Calculations on an isolated Fe adatom at the A step of stepped Au(111) (square microfacet) with r2SCAN+rVV10 (remark: the adatom is metastable, as it's lower once it enters or rearranges the surface) yield a nearest-neighbour distance to Au at the foot of the step of 2.54 Å, a Bader atomic charge at the step foot of 0.79 e and a size of the Hirshfeld local spin moment at the step foot of 3.43 μ_B.